DFT results

Be1 Cl12 Zr6 (R-3, rhombohedral) | HSE06 | calculated least direct gap 1.66 eV
B1 Ga1 H4 (F-43m, cubic) | HSE06 | calculated least direct gap 4.44 eV